Formula; Case; Theory; Remark; Result
bare Si(100), with buckled dimers (p(2×2)); one impact of a neutral 12 eV H atom, incident along the normal, aimed at a point 0.1 Å from the middle of the widest gap between the top atoms, on a line that passes 2.00 Å from Si 1.4 Å below the top and 0.10 Å from Si 2.7 Å below the top, slab at 0 K, depths below the host's highest atom, negative above it; r2SCAN molecular dynamics; one trajectory, not a mean; "rise in potential energy 7.9 fs into the simulation -0.13 eV; rise in potential energy 9.2 fs into the simulation -0.43 eV; rise in potential energy 12 fs into the simulation -0.16 eV; rise in potential energy 13.4 fs into the simulation -0.11 eV; rise in potential energy 14.8 fs into the simulation 0.05 eV; rise in potential energy 17.7 fs into the simulation 0.60 eV"
adsorbate-free W(100); one impact of a neutral 8 eV He atom, normally incident, aimed 0.77 Å from a top-layer W atom and 1.23 Å from one 1.5 Å deep, substrate temperature 0 K, depths relative to the highest substrate atom, negative above it; r2SCAN molecular dynamics; one trajectory, not a mean; "rise in potential energy 20.1 fs into the simulation 1.83 eV; rise in potential energy 23.9 fs into the simulation 1.23 eV; rise in potential energy 31.1 fs into the simulation 0.40 eV; rise in potential energy 37.9 fs into the simulation 0.22 eV; rise in potential energy 41.3 fs into the simulation 0.21 eV; rise in potential energy 48.1 fs into the simulation 0.17 eV"
bare Pt(111); one impact of a neutral 6.8 eV Xe atom, incident at 45° from the normal, on a line that passes 0.97 Å from Pt at the top and 1.34 Å from Pt at the top, slab at 0 K, depths below the host's highest atom, negative above it; r2SCAN molecular dynamics; one trajectory, not a mean; "rise in potential energy 129 fs into the simulation 2.86 eV; rise in potential energy 135 fs into the simulation 2.84 eV; rise in potential energy 193 fs into the simulation 1.81 eV; rise in potential energy 246.9 fs into the simulation 1.92 eV; rise in potential energy 273.8 fs into the simulation 1.72 eV; rise in potential energy 327.9 fs into the simulation 1.16 eV"